First-principles data

Formula & Symmetry & Case & Functional & Result \\
\hline
Y2Hf2NbN6 & C2/m, No. 12 & - & DFT (r2SCAN) & modulus of rigidity 134 GPa; elastic modulus (E) 329 GPa \\
C40 TaSi2(11-20) surface & P6_422, No. 181 & - & DFT (r2SCAN) & E_surf 2.28 J m⁻² \\
Ca7Ag24BeF48 & Cm, No. 8 & - & hybrid DFT (HSE06) & calculated band gap 0.33 eV \\
Sc2TaN3(102) surface & Pnma, No. 62 & - & DFT (r2SCAN) & E_surf 1.77 J m⁻² \\
KCu4As2(0001) surface & R-3m, No. 166 & slab: large & DFT (r2SCAN) & CO adsorption energy (r2SCAN) -0.33 eV \\
Hf4Ge2Si4SbTe & Amm2, No. 38 & - & DFT (r2SCAN) & weighted surface energy γ̄ (Wulff shape) 0.66 J m⁻²; Wulff area ratio A_{hkl}/A_total for the dominant form 65 %; particle flatness (Wulff model) 3.86; elongation of the crystal's equilibrium form 1.09; sphericity of the Wulff shape 0.69; nanoparticle formation energy (size 5 nm) -0.430 eV atom⁻¹ \\
Cs2AuI5 & I4mm & - & r2SCAN+rVV10 & energy separation to the next conduction band at the CBM 2.91 eV; closest approach in energy of the top valence band to the next lower band around the VBM 0.00 eV; hole effective mass in the lightest direction 0.32 mₑ; maximum eigenvalue of the hole effective-mass tensor 1.74 mₑ; depth of the highest opposite-spin valence state below the valence band maximum 0.00 eV; splitting between the top two valence bands at the VBM 0.46 eV \\
V2Mn3Co & P4/mmm & - & DFT (r2SCAN) & volumetric mass density 7.13 g cm⁻³; energy above the convex hull of competing phases 29 meV atom⁻¹; cohesion energy 4.15 eV atom⁻¹; electronic density of states at the Fermi level N(E_F) 0.45 per eV per atom \\